First-principles data

- hexagonal SiO2 (P6422), -0.75% uniaxial strain along [1-100]: GGA-PBEsol lattice constant a 5.059 Å, lattice constant c 5.588 Å, density 2.407 g/cm³, mean distance to the nearest neighbour 1.616 Å, shortest distance from Si to its first shell of neighbours 1.616 Å, longest distance from Si to its first shell of neighbours 1.617 Å; vs measured: unstrained SiO2 (β-quartz, P6222): a = 5.01, c = 5.47 Å (high-temperature phase), density = 2533 kg/m³ (high-temperature phase)